Simulation summary

At the r2SCAN meta-GGA level, Al2RePa in No. 11 shows a Re-site Vzz of 55.0 ×10²¹ V/m², a ηQ(Re) of 0.17, a size of the Re NMR quadrupolar coupling CQ of 2581 MHz, a frequency of the uppermost Re NQR line of 770 MHz, an Al-site Vzz of -1.37 ×10²¹ V/m² and a ηQ(Al) of 0.71.

According to r2SCAN meta-GGA, InTiRh2 in No. 139 has a ħω_p (intraband, unscreened) of 4.30 eV, a lowest unscreened intraband plasma energy over electric-field directions of 1.63 eV, a lowest-energy plasmon of 12.73 eV, a total solar absorptance of an opaque surface of 44 %, a luminous transmittance of a 10 nm thick film of 19 % and a width of the hyperbolic frequency range of 0.67 eV.

At the r2SCAN meta-GGA level, GaCo2Sr in No. 194 shows a CIE 1976 lightness of 73, a colour parameter a* of 1, a color parameter b* of -4 and a chroma (C*ab) of 5.

At the r2SCAN meta-GGA level, AlGa2Y in No. 62 shows a shortest Ga–Ga distance of 2.42 Å, a Ga–Al nearest-neighbor distance of 2.54 Å and an Y–Ga nearest-neighbor distance of 2.98 Å.

At the r2SCAN meta-GGA level, Cu2ZnSiSe3S in Cm shows a Cu 3d electron count per atom (filled states) of 9.8, a copper 3d band centre (filled states only, valence band top at zero) of -1.91 eV, a Zn 3d electron count per atom (filled states) of 10, a zinc 3d band centre (filled states only, valence band top at zero) of -7.54 eV, a Si 3p electron count per atom (filled states) of 2.2 and a Se 4p electron count per atom (filled states) of 4.8.

According to r2SCAN meta-GGA, Au3AgBa3 in No. 44 has a CIE 1976 lightness of 75, a colour parameter a* of -2, a color parameter b* of 5 and a chroma (C*ab) of 6.

At the r2SCAN+rVV10 level, Au4Ba2GeSb3 in No. 115 shows an Au–Ge nearest-neighbor distance of 2.73 Å, an Au–Sb nearest-neighbor distance of 2.73 Å and a Ba–Au nearest-neighbor distance of 3.62 Å.

At the r2SCAN meta-GGA level, Sn4CuRhCa2 in No. 38 shows a Rh 4d electron count per atom (filled states) of 8.6, a centre of gravity of the occupied Rh 4d states with respect to the Fermi energy of -2.50 eV, a Cu 3d electron count per atom (filled states) of 9.7, a centre of gravity of the occupied Cu 3d states with respect to the Fermi energy of -3.55 eV, a Sn 5s electron count per atom (filled states) of 1.6 and a centre of gravity of the occupied Sn 5s states with respect to the Fermi energy of -7.53 eV.

At the r2SCAN meta-GGA level, CoFeLaB2 in No. 119 (remark: metallic, and in good metals electrons carry most of the heat) shows a ratio of bulk to shear moduli (K/G) of 1.83, a speed of sound (longitudinal) of 5.97 km/s, a sound velocity vT (shear mode) of 3.36 km/s, an average acoustic velocity of 3.73 km/s, a Debye temp. of 468 K and a lower limit of lattice thermal conductivity of 1.3 W/m·K.

According to r2SCAN meta-GGA, CaNiAl4 in Pmma has an atomic volume of 17.4 Å³/atom.

According to r2SCAN meta-GGA, Al7Cu5Sr in No. 44 has a ħω_p (intraband, unscreened) of 5.13 eV, a lowest unscreened intraband plasma energy over electric-field directions of 4.76 eV, a lowest-energy plasmon of 14.99 eV, a localized surface plasmon resonance quality factor −ε1/ε2 at 633 nm of 0.13, a total solar absorptance of an opaque surface of 34 % and a luminous transmittance of a 10 nm thick film of 14 %.

At the r2SCAN meta-GGA level, SnLa3O6 in No. 36 shows a PDOS(EF) of lanthanum 5d orbitals per eV per atom of La of 0.027, a PDOS(EF) of lanthanum 4f orbitals per eV per atom of La of 0.009, a PDOS(EF) of tin 5s orbitals per eV per atom of Sn of 0.24, a PDOS(EF) of tin 5p orbitals per eV per atom of Sn of 0.058 and a PDOS(EF) of oxygen 2p orbitals per eV per atom of O of 0.050.

At the r2SCAN meta-GGA level, Ga4In3Pd4 in No. 71 shows a width of the hyperbolic frequency range of 0.00 eV and an average imaginary part of the interband relative permittivity (800–2500 nm) of 44.

According to r2SCAN meta-GGA, Mg3AgIn4 in C2/m has a ρλ along the worst axis of 13.2 ×10⁻¹⁶ Ω m².

According to r2SCAN meta-GGA, ordered Sr0.75Ca0.25Si2 in No. 155 has a small-sphere absorption in water over the 400–700 nm range of 8.8 μm²/μm³ and a small-sphere absorption in water over the 700–1350 nm range of 1.5 μm²/μm³.

According to r2SCAN meta-GGA, PdNb2Ta7 in No. 2 has a ρλ along the worst axis of 16.1 ×10⁻¹⁶ Ω m².